* decomposition of adsorbed CHCHO to adsorbed HCO and adsorbed CH on the Co(0001) surface: rev-vdW-DF2 stretched C–C distance of the dissociating bond in the transition state 1.85 Å, ν$_{imag}$ of the transition state (magnitude, slab frozen) 459 cm^-1, net QTAIM charge on the adsorbate in the transition state -0.95 e, zero-point vibrational energy correction to the forward reaction barrier -0.07 eV